Calculated properties

Calculations on SiH3/C54-TiSi2(111) (Si termination, Cl precoverage 7.3 nm⁻²) (supercell area of 1.36 nm²) with rev-vdW-DF2 (remark: this method missed its lab check on clean surfaces; the surface itself rearranges; the layer rearranges into a lower form than its reference; an adsorbed state may be short-lived; the layer has a lower arrangement that the search missed; may include a further rebuilding of the surface) yield a ΔE_form (ref. SiH4(g) and H2(g)) of -0.43 eV and a ΔE_ads relative to the clean surface (positive = weaker adsorption) of -0.03 eV.

With HSE06 (partly with r2SCAN force constants) + T-matrix and Boltzmann transport, we obtain for a Se-on-N substitution in wurtzite AlN (defects of charge +1 at 1×10²⁰ cm⁻³, 300 K, single-mode relaxation time approximation, no scattering by free electrons or holes) (remark: the same calculation in r2SCAN missed its lab check on dopants that give free carriers; the defect's scattering is probably a little low) a phonon frequency f_50 at 50% of the accumulated κ_ph of 3.3 THz and a phonon mean free path Λ corresponding to a normalized cumulative thermal conductivity of 50% of 160 nm.